* Mg4La4Li3CdIn4 (space group #215): PET-OMat-S (machine-learned potential) heat of formation -0.3 eV per atom
* TaTi2C2 (space group #194): LAK (remark: doubtful: it includes the strain energy of another functional's geometry) heat of formation -0.7 eV per atom
* HgSnBi2 (space group #221): r2SCAN+SOC (remark: doubtful: it includes the strain energy of another functional's geometry) heat of formation 0.2 eV per atom
* HfV2NiSi4 (space group #6): MACE-MPA-0 (machine-learned potential) heat of formation -0.4 eV per atom
* Hf2IrRhPd2Ga2 (space group #115): HSE06 hybrid DFT (remark: doubtful: it includes the strain energy of another functional's geometry) heat of formation -1.0 eV per atom
* IrTi7 (space group Fm-3m): PET-OMAD-S (machine-learned potential) heat of formation -0.1 eV per atom
* MnVB6 (space group #8): TPSS (remark: doubtful: it includes the strain energy of another functional's geometry) heat of formation -0.4 eV per atom
* Ge3Sn8C (space group P3m1): GGA-PBEsol heat of formation 0.3 eV per atom
* In3Ga2As5 (space group I-4m2): HSE06 hybrid DFT (remark: doubtful: it includes the strain energy of another functional's geometry) heat of formation -0.4 eV per atom
* TaTiVZrS8 (space group #10): rev-vdW-DF2 heat of formation -1.3 eV per atom
* Pt3ZnSb2 (space group Cmcm): r2SCAN meta-GGA heat of formation -0.5 eV per atom
* Ru2NiAgAl6 (space group #38): r2SCAN+rVV10 heat of formation -0.5 eV per atom
* Pd15AgSn4 (space group #123): PET-OMat-S (machine-learned potential) heat of formation -0.4 eV per atom
* Mg2CuAlTe4 (space group I-42m): GGA-PBEsol heat of formation -0.5 eV per atom
* NiVSb2 (space group #194): HSE06 hybrid DFT heat of formation -0.1 eV per atom
* Nb3CrAl2B2 (space group #156): HSE06 hybrid DFT heat of formation -0.3 eV per atom